Computed values

CaMnAlO4 (Pc)
functional: r2SCAN+U
highest magnetic moment on any atom: 3.36 μB
magnetisation μ0M: 0.00 T
energy change from FM to the most stable non-FM ordering: -24.5 meV per magnetic atom

Ba5NiBi2 (Pnnm)
functional: r2SCAN+rVV10
calculated Eg: 0.00 eV

YAl3V4O16 (R-3, rhombohedral), no spin
functional: r2SCAN+rVV10
volume per atom: 12.0 Å3/atom

TlTiSbO6 (P312, trigonal), (0001) face
functional: DFT-r2SCAN
γ_surf: 0.88 J m⁻²

danburite (CaSi2B2O8)
functional: DFT-r2SCAN
electronic contribution to the dielectric constant from r2SCAN: 2.70

Cs2Rb3Na2Ag8V5O20 (I222, orthorhombic)
functional: r2SCAN+rVV10
CBM effective mass: 1.45 mₑ

La3WO6Cl3 (P63/m, hexagonal), N(O) defect
functional: the study of a defect (r2SCAN, against HSE06's band edges)
acceptor PL peak energy: 1.45 eV
classical barrier for nonradiative carrier capture: 0.41 eV

ScCu14Al (P4/mmm, tetragonal)
functional: DFT-r2SCAN
volume per atom: 12.2 Å3/atom

Hf6MnOs5 (Immm, orthorhombic), (123) face, no spin
functional: DFT-r2SCAN
γ_surf: 2.90 J m⁻²

2H-BaNiO3
functional: DFT-HSE06
calculated Eg (direct): 3.25 eV

HfSnO4 (Cmmm, orthorhombic)
functional: DFT-r2SCAN
volume per atom: 12.3 Å3/atom

Ti3TaN4 (Pm-3m, cubic)
functional: DFT-r2SCAN
modulus of rigidity (G): 195 GPa
Young's modulus of elasticity: 485 GPa

TaWSi4 (P6422)
functional: DFT-r2SCAN
mean E_vac for a set of vacancies: 1.58 eV

BiInHf2O8 (P2, monoclinic)
functional: DFT-HSE06
calculated Eg (direct): 2.91 eV

Rb2Na (P63/mmc, hexagonal)
functional: DFT-HSE06
calculated Eg: 0.00 eV

HfPt5Be (P4/mmm, tetragonal)
functional: DFT-r2SCAN
magnetic moment: 0.00 μB/atom

Nb3WS8 (Pm, monoclinic)
functional: r2SCAN+rVV10
interlayer slip barrier per unit area: 0.21 meV/Å²
barrier height for layer gliding (at the higher-barrier gap where there are two): 0.21 meV/Å²

TiPt6Zn (P4/mmm, tetragonal), (112) face
functional: DFT-r2SCAN
WF: 5.25 eV

Zr2CN (P4/mmm, tetragonal)
functional: DFT-r2SCAN
elongation of the equilibrium crystal shape: 1.06
Wulff shape flatness: 1
mean surface energy of the equilibrium morphology: 1.59 J m⁻²
formation energy at a particle size of 5 nm: -1.339 eV atom⁻¹
sphericity of the Wulff shape: 0.81

Ta2FeOsAl2 (C2/m)
functional: DFT-r2SCAN
highest magnetic moment on any atom: 2.50 μB
magnetisation μ0M: 0.32 T
abs((N_↑ − N_↓)/(N_↑ + N_↓)) at EF: 9 %
energy change from FM to the most stable non-FM ordering: 37 meV per magnetic atom

Sr2MnCu2N (Cmmm, orthorhombic)
functional: DFT-r2SCAN
formation energy from the elements: -0.28 eV atom⁻¹

Hg3TeSe2 (C2)
functional: r2SCAN+D4
volumetric mass density: 8.62 g/cm³
energy relative to the most stable decomposition products: 15 meV per atom

ScWB3 (Cmcm)
functional: DFT-r2SCAN
volumetric mass density: 8.74 g/cm³
energy relative to the most stable decomposition products: 39 meV per atom
cohesive energy: 6.84 eV atom⁻¹
D(EF): 0.16 per eV per atom

Pa3AsN4 (P4/mmm), temperature: 1600
functional: PET-MAD corrected by r2SCAN, by heating in classical dynamics
first structural phase transition temperature (change in average-structure symmetry, MD with a DFT-corrected MLIP): 150 K